Computed values

PBE+D3 predicts that AlGa<sub>3</sub>O<sub>6</sub> (R3) (under biaxial strain of -0.8% in the (10-10) plane) has a mean electron effective mass of 0.28 m_e.